Calculated properties

PBEsol ΔSCF on HSE06 geometries predicts that an O atom (bonded to 1 Si at 1.69 Å and 2 Hf at 2.13 to 2.19 Å; 5.4 Å from the defect's centre; 3.1 Å into the amorphous HfSiO4 from the interface) at an O vacancy (charge 0; 2.8 Å into the amorphous HfSiO4 from the interface) in a stack of HfSiO4 on (001)-oriented Si (remark: atoms' shifts narrowly missed their lab check; one small model of the interface; includes a wider rearrangement of the stack; atoms move off their sites) has an O 1s CLS vs. mean BE inside defect-free a-HfSiO4 of 0.46 eV, a ΔE_init(O 1s) relative to the mean binding energy inside defect-free a-HfSiO4 of 0.72 eV and a screening contribution to the O 1s binding-energy shift with respect to the average inside the a-HfSiO4 without the defect of -0.26 eV.
HSE06 ΔSCF on r²SCAN geometries predicts that the Na_i–Sn_Si pair in α-quartz SiO2 (charge +1, atom: O with 1 Si at 1.63 Å, 1 Sn at 1.94 Å and 1 Na at 2.36 Å, 1.9 Å from the defect) (remark: such values missed their lab check) has an O 1s core-level binding energy shift from the defect-free crystal of 0.64 eV.
HSE06 ΔSCF on r²SCAN geometries predicts that the Sc_Si–O_C pair in 4H-SiC (4H polytype, charge +1, on the C site with 4 Si at 1.88 to 1.90 Å and the Si site with 4 C at 1.88 to 1.89 Å, atom: O with 3 Si at 1.92 to 1.93 Å and 1 Sc at 2.12 Å, part of the defect) (remark: such values missed their lab check) has an O 1s binding energy minus that of oxygen substituting for carbon in charge state +2 of -0.36 eV.
HSE06 ΔSCF on r²SCAN geometries gives an O atom (neighbours Ga at 1.92 Å (which has 4 O), Ga at 2.00 Å (4 O), Zn at 2.06 Å (4 O), Zn at 2.26 Å (4 O); 2.39 Å from the defect) at an O vacancy (charge +2; the missing O was bonded to 1 Ga and 3 Zn; nearest metals Ga at 2.0 Å, Zn at 2.1 Å, Zn at 2.7 Å, Zn at 2.8 Å and Ga at 3.4 Å) in amorphous phase of In-Ga-Zn-O with 1:3:6 cation stoichiometry (remark: not checked against measurements; a learned potential made the glass; without the cell's charged background, about 0.2 eV higher per unit of positive charge) an O 1s core-level shift (CLS) from the mean O binding energy in the pristine film of 1.20 eV.
PBEsol ΔSCF on r²SCAN geometries gives the Si_Zr–Al_Zr pair in monoclinic ZrO2 (space group P2_1/c, no. 14) (charge -1, atom: O with 1 Si at 1.66 Å, 1 Al at 1.98 Å and 1 Zr at 2.19 Å, 1.7 Å from the defect) (remark: such values missed their lab check) an oxygen 1s core-electron binding energy minus its value at the same site in the defect-free lattice of 0.67 eV and an O 1s BE shift referenced to the mean over O sites in the pristine host of 0.45 eV.
r²SCAN ΔSCF on HSE06 geometries gives an O atom (bonded to 4 Zr at 2.08 to 2.36 Å; 2.3 Å from the defect's centre; 5.9 Å into the amorphous ZrO2 from the interface) at an O vacancy (charge 0; 5.6 Å into the amorphous ZrO2 from the interface) in a stack of non-crystalline ZrO2 layer over a non-crystalline Al2O3 underlayer (remark: atoms' shifts narrowly missed their lab check; one small model of the interface) an O 1s CLS vs. mean BE inside defect-free a-ZrO2 of 0.49 eV.
LAK ΔSCF on r²SCAN geometries gives an O atom (neighbours Zn at 1.98 Å (which has 4 O), Zn at 1.99 Å (4 O), Zn at 2.00 Å (4 O), In at 2.08 Å (5 O); 2.38 Å from the defect) at an O vacancy (charge +2; the missing O was bonded to 2 In and 2 Zn; nearest metals In at 2.4 Å, Zn at 2.5 Å, Zn at 2.7 Å, In at 2.8 Å and Zn at 2.9 Å) in amorphous oxide of In and Zn in the atomic ratio 1:2 (remark: not checked against measurements; a learned potential made the glass; includes a lasting rearrangement of the glass; without the cell's charged background, about 0.2 eV higher per unit of positive charge) an O 1s core-level shift (CLS) from the mean O binding energy in the pristine film of 0.11 eV.
PBEsol ΔSCF on HSE06 geometries predicts that an O atom (bonded to 2 Si at 1.60 to 1.62 Å with an angle of 161°; 4.1 Å from the defect's centre; 1.9 Å into the amorphous SiO2 from the interface) at a Si dangling bond (backed by three Si, a centre of the Pb family) (charge 0; spin moment 1 μB; 1.1 Å into the Si from the interface) in a stack of SiO2 on Si(111) (model 2) (remark: atoms' shifts narrowly missed their lab check; one small model of the interface; the mean of any spin-split line) has an O 1s CLS vs. mean BE inside defect-free a-SiO2 of -0.49 eV.
LAK ΔSCF on r²SCAN geometries gives an O atom (of a hydroxyl; neighbours Ga at 1.90 Å (which has 4 O), Zn at 2.11 Å (5 O), Zn at 2.14 Å (5 O); H at 1.000 Å; 1.0 Å from the defect) at interstitial H (charge +1; as a hydroxyl; nearest metals Ga at 2.3 Å, Zn at 2.4 Å, Ga at 2.5 Å, Ga at 2.5 Å and Zn at 2.6 Å) in amorphous oxide of Ga and Zn in the atomic ratio 2:1 (remark: a learned potential made the glass; without the cell's charged background, about 0.2 eV higher per unit of positive charge) an O 1s core-level shift (CLS) from the mean O binding energy in the pristine film of 0.80 eV.
LAK ΔSCF on r²SCAN geometries gives an added O atom (bonded to 4 Ta at 2.04 to 2.10 Å; 3.3 Å into the electrode from the electrode's outer plane) at interstitial O (3.3 Å into the electrode from the electrode's outer plane) in a stack of amorphous SiO2 between TaN(001) electrodes with 4.0 more O per nm² (remark: atoms' shifts narrowly missed their lab check; one small model of the interface; includes a wider rearrangement of the stack; the shift's zero is unsure by a few tenths of an eV; includes this model's interface dipole) a shift in the oxygen 1s core-electron binding energy from its mean between 3 and 5.5 Å from the metal in defect-free amorphous SiO2 of -1.53 eV.
r²SCAN ΔSCF on HSE06 geometries gives an O atom (bonded to 4 Hf at 2.10 to 2.24 Å; 3.1 Å from the defect's centre; 2.6 Å into the monoclinic HfO2 from the interface) at an O vacancy (charge +2; 0.8 Å into the monoclinic HfO2 from the interface) in a stack of monoclinic HfO2(001)/amorphous SiO2 stack (remark: atoms' shifts narrowly missed their lab check; one small model of the interface) an O 1s binding energy shift with respect to the average peak position within the monoclinic HfO2 without the defect of 0.84 eV.
r²SCAN ΔSCF on HSE06 geometries gives an added O atom (bonded to 2 Si at 1.64 to 1.67 Å with an angle of 95°; 3.2 Å into the amorphous Si3N4 from the interface) at interstitial O (charge -2; 3.2 Å into the amorphous Si3N4 from the interface) in a stack of layer of SiO2 on top of Si3N4 (remark: atoms' shifts narrowly missed their lab check; one small model of the interface; not converged with the cell's size; includes this model's interface dipole) an O 1s CLS vs. mean BE inside defect-free a-SiO2 of -2.38 eV.
PBEsol ΔSCF on HSE06+D3(BJ) geometries gives an O atom (bonded to 3 Hf at 1.99 to 2.17 Å; 0.2 Å from the defect's centre; 6.2 Å into the amorphous HfO2 from the interface) at an O vacancy (charge +2; 6.4 Å into the amorphous HfO2 from the interface) in a stack of non-crystalline HfO2 on top of a single WSe2 monolayer (remark: atoms' shifts narrowly missed their lab check; one small model of the interface; includes a wider rearrangement of the stack; an unsure alignment; atoms move off their sites; the defect has rebonded away from its first site) an O 1s CLS vs. mean BE inside defect-free a-HfO2 of 0.63 eV, a ΔE_init(O 1s) relative to the mean binding energy inside defect-free a-HfO2 of 0.57 eV and a screening contribution to the O 1s binding-energy shift with respect to the average inside the a-HfO2 without the defect of 0.06 eV.
PBEsol ΔSCF on r²SCAN+rVV10 geometries gives a surface O atom (bonded to 3 La, and to Zr of the adsorbate; 0.4 Å below the adsorbate-free surface's top heavy atom) beside the adsorbed product of the step O-Zr(C5H5)(NMe2)2* + H2O → O-Zr(C5H5)(NMe2)(OH)* + HNMe2 (earlier: ZrCp(NMe2)3 binds at O-H and loses NMe2 as HNMe2) on hydroxyl-covered hexagonal La2O3(0001) bearing 10.0 OH groups per square nanometer (surface coverage 0.83 nm⁻²) (remark: its lab check passed, but had no case like this; one of several forms of this termination; the surface is metastable, as it has a lower form; the substrate's O line converged slowly; the product may have lower forms; a little less sure, as it converged slowly) an O 1s core-level shift with respect to the substrate line of 0.18 eV.
r²SCAN ΔSCF on r²SCAN+rVV10 geometries predicts that an O atom (bonded to H and C, and to Hf of the surface) of intact adsorbed EtOH on hydroxylated monoclinic (-111) HfO2 with surface densities of 2.3 × 10¹⁴ cm⁻² terminal OH, 2.3 × 10¹⁴ cm⁻² bridging OH and 2.3 × 10¹⁴ cm⁻² H2O (surface coverage 0.76 nm⁻²) (remark: not checked against measurements) has a core-level O 1s binding-energy shift relative to O bonded to H and C in gaseous EtOH of -0.37 eV, an initial-state part of the O 1s shift (relative to O bonded to H and C in gaseous EtOH) of 1.57 eV and a final-state (screening) part of the O 1s shift (relative to O bonded to H and C in gaseous EtOH) of -1.94 eV.
r²SCAN ΔSCF gives an O atom (neighbours Zn at 1.91 Å (which has 5 O), Zn at 1.93 Å (5 O), Zn at 1.95 Å (5 O), Ga at 2.08 Å (5 O); 3.65 Å from the defect) at an O vacancy holding one H (charge +1; as H on metal; the missing O was bonded to 2 In and 2 Zn; nearest metals Zn at 2.0 Å, In at 2.1 Å, In at 2.1 Å, Ga at 3.7 Å and Ga at 3.7 Å) in amorphous phase of In-Ga-Zn-O with 5:1:6 cation stoichiometry (remark: not checked against measurements; a learned potential made the glass; includes a lasting rearrangement of the glass; without the cell's charged background, about 0.2 eV higher per unit of positive charge) an O 1s core-level shift (CLS) from the mean O binding energy in the pristine film of -0.36 eV.
r²SCAN ΔSCF on r²SCAN+rVV10 geometries predicts that an O atom (bonded to C, and to 2 Mo of the surface; one of 2 alike) of intact adsorbed tricarbonyl(1,3-cyclohexadiene)ruthenium on O-covered Mo(110) (0.50 ML, threefold sites, 2×1) (surface coverage 0.89 nm⁻²) (remark: not checked against measurements; a bond of the surface opens) has a core-level O 1s binding-energy shift (relative to O bonded to C in gaseous Ru(chd)(CO)3, after adding the adsorbate-free surface's work function) of -2.63 eV, an initial-state part of the O 1s shift (relative to O bonded to C in gaseous Ru(chd)(CO)3, after adding the adsorbate-free surface's work function) of 0.40 eV and a final-state (screening) part of the O 1s shift (relative to O bonded to C in gaseous Ru(chd)(CO)3, after adding the adsorbate-free surface's work function) of -3.03 eV.
PBEsol ΔSCF on r²SCAN geometries predicts that the O_P–O_P pair in zinc-blende InP (space group F-43m, no. 216) (charge 0, atom: O with 4 In at 2.20 to 2.70 Å, part of the defect) (remark: such values missed their lab check; one k-point can split like atoms by about 0.3 eV) has an O 1s binding energy minus that of oxygen substituting for phosphorus in charge state +1 of -0.72 eV.
LAK ΔSCF on r²SCAN geometries gives the O atom (of those within 4 Å) whose 1s level changes most at an O vacancy (charge 0) in a-InGaZnO4 obtained at a quenching rate of 3 K ps⁻¹ (remark: not checked against measurements; a learned potential made the glass; some sites may ionize in a larger cell; some sites include a lasting rearrangement of the glass) an O 1s ⟨ΔE_b⟩ over 31 sites (zero at the mean O binding energy of the film without defects) of -0.07 eV, a minimum ΔE_B(O 1s) over 31 sites, referenced to the mean for O in the defect-free film of -0.81 eV, an O 1s core-level binding energy shift relative to the O average in the defect-free film (maximum over 31 sites) of 1.00 eV, a 1σ scatter in ΔE_B(O 1s) over 31 sites of 0.45 eV and an O 1s core-level shift (CLS) from the mean O 1s binding energy of the defect-free film, averaged over the 5 sites with 1 In and 2 Ga nearest neighbours of 0.09 eV.
PBEsol ΔSCF on r²SCAN+rVV10 geometries predicts that an O atom (bonded to C, and to Ti of the surface; accepting an H bond from O) of intact adsorbed acetylacetone (enol) on clean anatase TiO2(101) surface (surface coverage 0.86 nm⁻²) (remark: not checked against measurements) has an O 1s XPS chemical shift from O bound to C in gas-phase acetylacetone (Hacac) of 0.39 eV.
PBEsol ΔSCF on HSE06 geometries predicts that an O atom (bonded to 2 Al at 1.73 Å and 1 Zn at 1.94 Å; bonded to the added Zn; 3.7 Å into the amorphous Al2O3 from the interface) at Zn on Al's site (charge -1; 5.2 Å into the amorphous Al2O3 from the interface) in a stack of non-crystalline Al2O3 layer over a non-crystalline InGaZn4O7 underlayer (remark: atoms' shifts narrowly missed their lab check; one small model of the interface) has a defect-induced shift in the O 1s binding energy of the same atom of -1.19 eV, an O 1s core-level shift in the initial-state approximation, with respect to the same atom in the absence of the defect of -0.93 eV and an O 1s chemical shift due to final-state effects, relative to the same atom in the defect-free system of -0.26 eV.
PBEsol ΔSCF on HSE06 geometries gives an O atom (bonded to 1 H at 0.98 Å, 1 Si at 1.67 Å and 1 Hf at 2.35 Å; bonded to the added H; 0.5 Å into the amorphous SiO2 from the interface) at an O vacancy with added 2 H (charge +4; 0.7 Å into the amorphous SiO2 from the interface) in a stack of orthorhombic Hf0.5Zr0.5O2(100) on amorphous SiO2 (remark: atoms' shifts narrowly missed their lab check; one small model of the interface; the alloy is an ordered stand-in; the passivant doesn't stay bonded at the defect) a defect-induced shift in the O 1s binding energy of the same atom of 2.97 eV, an O 1s core-level shift in the initial-state approximation, with respect to the same atom in the absence of the defect of 2.35 eV and an O 1s chemical shift due to final-state effects, relative to the same atom in the defect-free system of 0.62 eV.
r²SCAN ΔSCF predicts that an O atom (of a hydroxyl; neighbours Ga at 1.85 Å (which has 4 O), Zn at 1.97 Å (4 O); H at 0.996 Å; 1.0 Å from the defect) at interstitial H (charge -1; as a hydroxyl; nearest metals Ga at 2.3 Å, Zn at 2.5 Å, Ga at 2.5 Å, Ga at 2.8 Å and Zn at 3.0 Å) in amorphous phase of In-Ga-Zn-O with 1:1:2 cation stoichiometry (remark: a learned potential made the glass; metals trap two of the electrons, and in HSE06 such forms are almost never as stable as charge +1; includes a lasting rearrangement of the glass; without the cell's charged background, about 0.2 eV higher per unit of positive charge) has an O 1s core-level shift (CLS) from the mean O binding energy in the pristine film of 1.14 eV.
HSE06 ΔSCF on r²SCAN geometries gives an O atom (neighbours Ga at 1.93 Å (which has 5 O), Zn at 2.02 Å (5 O), Ga at 2.05 Å (5 O), In at 2.20 Å (5 O); 2.44 Å from the defect) at interstitial H (charge -1; as H on metal; nearest metals Zn at 1.8 Å, Ga at 1.8 Å, Zn at 2.2 Å, Zn at 2.5 Å and Zn at 2.7 Å) in amorphous phase of In-Ga-Zn-O with 1:1:4 cation stoichiometry (remark: not checked against measurements; a learned potential made the glass; usually not the lowest form at this charge; without the cell's charged background, about 0.2 eV higher per unit of positive charge) an O 1s core-level shift (CLS) from the mean O binding energy in the pristine film of -0.48 eV.
PBEsol ΔSCF on r²SCAN geometries gives Ag_Mg in MgO (space group Fm-3m, no. 225) (charge -1, atom: O with 5 Mg at 1.95 to 2.10 Å and 1 Ag at 2.31 Å, 2.3 Å from the defect) (remark: such values missed their lab check) an O 1s core-level binding energy shift from the defect-free crystal of -0.92 eV.
r²SCAN ΔSCF gives an O atom (of a hydroxyl; neighbours Zn at 1.95 Å (which has 4 O), Zn at 2.03 Å (4 O); H at 0.967 Å; 0.97 Å from the defect) at interstitial H (charge -1; as a hydroxyl; nearest metals Zn at 2.5 Å, Zn at 2.5 Å, Zn at 3.3 Å, Zn at 3.4 Å and Zn at 3.6 Å) in amorphous oxide of Ga and Zn in the atomic ratio 1:5 (remark: a learned potential made the glass; it may ionize in a larger cell; metals trap two of the electrons, and in HSE06 such forms are almost never as stable as charge +1; without the cell's charged background, about 0.2 eV higher per unit of positive charge) an O 1s core-level shift (CLS) from the mean O binding energy in the pristine film of 0.66 eV.
r²SCAN ΔSCF on r²SCAN+rVV10 geometries gives an O atom (bonded to H and C, and to In of the surface; donating an H bond to O) of intact adsorbed iPrOH on bare (111) slab of bixbyite-phase In2O3 (surface coverage 0.56 nm⁻²) (remark: not checked against measurements) a ΔE_B(O 1s) relative to O bonded to H and C in the free 2-propanol molecule of -0.58 eV, an initial-state part of the O 1s shift (relative to O bonded to H and C in gaseous iPrOH) of 1.47 eV and a final-state (screening) part of the O 1s shift (relative to O bonded to H and C in gaseous iPrOH) of -2.05 eV.
r²SCAN ΔSCF gives an O atom (neighbours Zn at 2.01 Å (which has 4 O), In at 2.03 Å (4 O), In at 2.17 Å (6 O), In at 2.23 Å (6 O); 3.92 Å from the defect) at an O vacancy (charge +2; the missing O was bonded to 3 In and 1 Zn; nearest metals In at 2.3 Å, Zn at 2.4 Å, In at 2.7 Å, In at 2.8 Å and In at 3.0 Å) in amorphous oxide of In and Zn in the atomic ratio 2:1 (remark: not checked against measurements; a learned potential made the glass; includes a lasting rearrangement of the glass; without the cell's charged background, about 0.2 eV higher per unit of positive charge) an O 1s core-level shift (CLS) from the mean O binding energy in the pristine film of 0.72 eV.
HSE06 ΔSCF predicts that an O atom (bonded to 1 Si at 1.57 Å and 1 Hf at 2.10 Å with an angle of 139°; 2.6 Å from the defect's centre; 1.8 Å into the amorphous SiO2 from the SiO2/HfO2 interface nearest the channel's lower face) at interstitial H (charge -1; 2.0 Å into the amorphous SiO2 from the Si0.75Ge0.25/SiO2 interface at the channel's lower face) in a stack of HfO2/SiO2 on Si0.75Ge0.25(001) strained to Si (remark: atoms' shifts narrowly missed their lab check; one small model of the interface; the alloy is an ordered stand-in; atoms move off their sites) has an O 1s binding energy shift with respect to the average peak position within the amorphous SiO2 on top of the channel without the defect of -1.87 eV.
HSE06 ΔSCF on r²SCAN geometries gives an O atom (neighbours Zn at 1.94 Å (which has 4 O), Zn at 1.95 Å (5 O), In at 2.08 Å (6 O), In at 2.45 Å (6 O)) in amorphous In-Ga-Zn oxide (In:Ga:Zn = 3:1:1) (defect-free, quenched sample 6) (remark: not checked against measurements; a learned potential made the glass) an O 1s core-level shift (CLS) from the mean O binding energy in the pristine film of -0.39 eV.
HSE06 ΔSCF on r²SCAN geometries gives an O atom (of a hydroxyl; neighbours Ga at 1.88 Å (which has 3 O), Ga at 1.90 Å (4 O); H at 1.013 Å; 1.01 Å from the defect) at an O vacancy holding two H (charge +2; as one H on metal and a hydroxyl; the missing O was bonded to 1 In and 2 Ga; nearest metals Ga at 1.8 Å, Ga at 1.9 Å, In at 2.5 Å, Ga at 3.2 Å and Ga at 3.6 Å) in amorphous oxide of In and Ga in the atomic ratio 1:5 (remark: a learned potential made the glass; without the cell's charged background, about 0.2 eV higher per unit of positive charge) an O 1s core-level shift (CLS) from the mean O binding energy in the pristine film of 1.55 eV.
PBEsol ΔSCF on r²SCAN geometries predicts that an O atom (bonded to 2 Hf at 2.06 to 2.11 Å and 1 Zr at 2.07 Å; 2.4 Å from the defect's centre; 3.6 Å into the orthorhombic Hf0.5Zr0.5O2 from the electrode's outer plane that the polarization points away from) at F on O's site (1.4 Å outside the electrode's outer plane that the polarization points away from) in a stack of TiN(111)/o-Hf0.5Zr0.5O2/TiN(111) capacitor (remark: atoms' shifts narrowly missed their lab check; one small model of the interface; atoms move off their sites; the stack's own moments are left out) has a defect-induced shift in the O 1s binding energy of the same atom of -0.10 eV, an O 1s core-level shift in the initial-state approximation, with respect to the same atom in the absence of the defect of -0.20 eV and an O 1s chemical shift due to final-state effects, relative to the same atom in the defect-free system of 0.10 eV.